DFT results

Crystal; Space group; Case; Functional; Remark; Result
In2BAlN4; I-4; +1% biaxial strain in the (001) plane; PBEsol; -; mean electron effective mass 0.20 m_e
SnSi5Ge6; #5; (010)-plane biaxial strain: -1%; HSE06@PBE; -; calculated smallest direct gap 0.961 eV
BaSrRu2O6; #123; (100)-plane biaxial strain: -1%; PBEsol; -; "lattice constant c 7.820 Å; density 7.122 g/cm³; mean distance to the nearest neighbour 2.118 Å; shortest distance from Sr to its first shell of neighbours 2.706 Å; longest distance from Sr to its first shell of neighbours 2.793 Å; strain normal to the (100) plane 0.771 %"
Ge2STe; #6; under biaxial strain of +1.6% in the (001) plane, other dimensions fixed; PBE; without LO-TO splitting; highest zone-center phonon frequency 260 cm-1
CsNiCl3; #194; uniaxial [0001] strain of +2.4%; vdW-DF-cx; -; net magnetic moment 0.4 μB/atom
Ge2N2O; Cmc21; +2.4% biaxial strain in the (100) plane; HSE06@PBE; -; calculated smallest direct gap 3.713 eV
SrMgF4; #129; -; PBEsol; doubtful; hole mass (harmonic mean over directions) 3.107 m_e
GaAlN2; #156; -; PBEsol; -; "lattice constant a 3.146 Å; lattice constant c 5.096 Å; density 4.741 g/cm³; mean distance to the nearest neighbour 1.909 Å; shortest distance from Ga to its first shell of neighbours 1.933 Å; longest distance from Ga to its first shell of neighbours 1.960 Å"
CaHF; #216; -; TPSS; -; hole mass (harmonic mean over directions) 2.234 m_e
Sn8SiC; Imm2; -; r2SCAN+rVV10; -; density of states within about 0.2 eV of the Fermi level 0.201 states/eV per atom
Mo4SSe7; #156; under biaxial strain of -3.6% in the (0001) plane, other dimensions fixed; PBE+D3(BJ); -; "mean distance to the nearest neighbour 2.484 Å; shortest distance from Se to its first shell of neighbours 2.502 Å; longest distance from Se to its first shell of neighbours 2.510 Å"
PbMg4SeTe4; #160; -; PBEsol; -; formation energy -0.7 eV/atom
HfZrNb2Se8; -; sheet; PBEsol; -; density of states within about 0.2 eV of the Fermi level 0.437 states/eV per atom
Pb6S5Se; P-3m1; -1.2% biaxial strain in the (0001) plane; PBE; -; "lattice constant a 4.218 Å; lattice constant c 21.17 Å; density 7.545 g/cm³; mean distance to the nearest neighbour 3.000 Å; shortest distance from S to its first shell of neighbours 2.992 Å; longest distance from S to its first shell of neighbours 2.996 Å"
Pb2ZrNbO6; #123; uniaxial [110] strain of +1.5%; PBEsol; -; volume 14 Å³/atom
CeB3C3; #160; -; PBE; -; net magnetic moment 0.0 μB/atom